compound	space group	theory	remark	result
AuBa2Cu	R3m	r2SCAN+rVV10	metallic, and in good metals electrons carry most of the heat	κe at room temperature (Wiedemann–Franz, r2SCAN) 21 W/m·K; B/G 2.54; compressional wave velocity 2.27 km s⁻¹; transverse wave speed cT 1.16 km s⁻¹; mean sound velocity vm 1.30 km s⁻¹; Debye temperature 115 K; minimum phonon thermal conductivity 0.23 W/m·K
NiTiSnS3	P21/m	DFT-r2SCAN	-	elastic shear modulus 18.9 GPa; E 48.0 GPa; Poisson's ratio 0.27; volumetric mass density 4.68 g/cm^3; bulk modulus (K) 25.1 GPa; universal anisotropic index 6.7
N2Sn3Sr7	Cmmm	DFT-r2SCAN	-	occupation n_5s per Sn atom 1.7; DOS-weighted average of E − EF over occupied Sn 5s states -6.79 eV; occupation n_5p per Sn atom 3.8; DOS-weighted average of E − EF over occupied Sn 5p states -1.42 eV; occupation n_2p per N atom 4.9; DOS-weighted average of E − EF over occupied N 2p states -1.52 eV
BrCu2HgI3	Cm	r2SCAN+rVV10	-	electron effective mass along [010] 0.19 m_e; me* at 4° from a 0.29 m_e; electron m* at 4° relative to the a–b plane normal 0.34 m_e
InTe	C2/m	r2SCAN+rVV10	-	C11 93.9 GPa; C12 24.1 GPa; C13 25.9 GPa; C22 65.0 GPa; C23 14.2 GPa; C33 17.2 GPa
Ca2CrH6	Fm-3m	DFT-r2SCAN	-	net magnetic moment μ 0.22 μB/atom
TbH3	Fm-3m	DFT-HSE06	4f levels left out	calculated energy gap 0.00 eV
CsO3PuRb	C2/c	r2SCAN+U	-	average Bader volume of Cs 36.5 Å3; average Bader volume of Rb 30.5 Å3; average Bader volume of Pu 20.0 Å3; average Bader volume of O 19.6 Å3
C8H6ClNO2	P212121	r2SCAN+rVV10	-	formation energy -0.25 eV per atom
Al2Mg3Pd4	P-3m1	DFT-r2SCAN	-	worst-axis ρ0λ 12.2 ×10⁻¹⁶ Ω m²
Na2NiO8Se2	P-1	r2SCAN+U shifted to the HSE06 gap	-	static refractive index n(0) 1.69; high-frequency dielectric constant ε∞ 2.85; refractive index at 589 nm 1.71; long-wavelength refractive-index anisotropy 0.109; optical birefringence at 589 nm 0.115; Abbe no. 46
In4Bi	Cmce	r2SCAN+rVV10	-	average Bader volume of In 27.3 Å3; average Bader volume of Bi 34.9 Å3
Pd2RhSc5	Pbam	DFT-r2SCAN	-	bare Drude plasma energy 2.24 eV; minimum unscreened ħω_p over polarizations 1.86 eV; energy of the lowest-lying plasmon 11.94 eV; quasi-static Q_LSPR (−ε1/ε2) at 633 nm 0.21; solar absorptance αs (opaque) 45 %; VLT (10 nm film) 34 %
C18H15ClO4	P21	r2SCAN+rVV10	-	occupation n_2p per C atom 2.7; occupied C 2p band center relative to the valence band maximum -5.04 eV; occupation n_1s per H atom 0.7; occupied H 1s band center relative to the valence band maximum -5.65 eV; occupation n_2p per O atom 4.4; occupied O 2p band center relative to the valence band maximum -4.18 eV
zinc diphosphide	Pna21	r2SCAN + SOC	-	VB spin splitting 0.00 meV; conduction-electron spin splitting 7 meV
Mg8Ag2In	Imm2	DFT-r2SCAN	-	V/N 21.1 Å³ per atom
K2Ag2ThTe4	C2/m	r2SCAN+rVV10 shifted to the HSE06 gap	-	calculated offset of the absorption onset above the band gap 0.84 eV; direct absorption edge (α = 10 μm⁻¹) 2.67 eV; direct-transition absorption coefficient α(589 nm) 1.7 per μm; ideal solar cell efficiency for a 0.5 μm thick absorber with direct absorption only 13.1 %
C7H6ClNO4S	P-1	r2SCAN+rVV10	-	electric field gradient Vzz at N -1.98 ×10²¹ V/m²; ηQ(N) 0.23; N NQCC (absolute value) 0.979 MHz; highest pure quadrupole resonance frequency of nitrogen 0.790 MHz; electric field gradient Vzz at S -1.74 ×10²¹ V/m²; ηQ(S) 0.38
AgMn4S8	F-43m	r2SCAN + SOC	-	spin magnetization 0.61 T
Ag2F4Sr	Cmmm	DFT-r2SCAN	-	effective electron mass in the c direction 0.42 m_e; electron effective mass along a 0.48 m_e; electron effective mass along [010] 0.48 m_e
Ca3Co4Si4	I-43m	DFT-r2SCAN	-	electronic density of states at the Fermi level N(EF) 0.64 per eV per atom
potassium hexachloromolybdate(III)	P21/c	DFT-HSE06	-	max abs(m) in Mo atomic spheres 2.13 μ_B
InPd4Pt2	C2/m	DFT-r2SCAN	-	V/N 15.6 Å³ per atom
BiGaPd2Zr2	I-42d	r2SCAN shifted to the HSE06 gap + SOC	-	calculated offset of the absorption onset above the band gap 0.38 eV; direct absorption edge (α = 10 μm⁻¹) 1.40 eV; direct-transition absorption coefficient α(589 nm) 45 per μm; ideal solar cell efficiency for a 0.5 μm thick absorber with direct absorption only 15.3 %
O6SbSnV	P42nm	r2SCAN+U	-	formation energy -2.05 eV per atom
Sc2NiPt2Zn	Ibam	DFT-r2SCAN	-	average Sc Bader charge 1.67 e; average Ni Bader charge -0.08 e; average Pt Bader charge -1.76 e; average Zn Bader charge 0.26 e
K3Np2Se6Tl	C2/m	r2SCAN+rVV10	-	separation of the two highest valence bands in the VBM spin channel 0.09 eV
double perovskite LiO6ReSr2	Fm-3m	r2SCAN + SOC	-	VB spin splitting 0.00 meV; linear spin-splitting coefficient for holes 0.00 eV Å; conduction-electron spin splitting 0.00 meV; CB spin-splitting coefficient α 0.00 eV Å
La2MgN2	I4/mmm	DFT-HSE06	-	calculated energy gap 0.00 eV
GaInS2Te2Zn	C2	r2SCAN+rVV10	-	bulk modulus (K) 40.0 GPa
GaIn8Sn2	Immm	DFT-r2SCAN	-	formation energy 0.07 eV per atom
BaSO4	Pnma	GW (G0W0@r2SCAN)	-	calculated min. direct gap 9.62 eV; VBM quasiparticle weight Z 0.81; renormalisation factor Z at the conduction-band minimum 0.87; calculated band gap including spin-orbit coupling 9.59 eV; calculated smallest direct gap including spin–orbit coupling (SOC) 9.62 eV